Computed values

[PBEsol on HSE06 geometries] baddeleyite-type hafnia, O-Nb pair (Oᵢ–Nb_{Hf}), charge -2, spin 1/2, about C1 symmetry, nucleus: Hf with 7 O at 2.04 to 2.24 Å, 4.14 Å from the atom with the most spin: net spin on the atom (in its Voronoi cell) = 0.003 electrons
[r²SCAN on HSE06 geometries] 4H-silicon carbide (space group P6₃mc, hexagonal), Mg-As pair (Mg_{Si}–As_{Si}), 4H polytype, charge 0, spin 1/2, on the quasi-cubic site of Si and the quasi-cubic site of Si, about C1 symmetry, nucleus: Si with 4 C at 1.87 to 1.89 Å, 1.87 Å from the atom with the most spin: net spin on the atom (in its Voronoi cell) = 0.003 electrons